Computed values

We ran r²SCAN on SrPtAl9 (P63/mmc) and found that its interband ε2 at 0.5 eV is 54, its interband ε2 at 0.75 eV is 66, its interband ε2 at 1 eV is 58, its interband ε2 at 1.25 eV is 52, its interband ε2 at 1.5 eV is 40 and its interband ε2 at 2 eV is 36.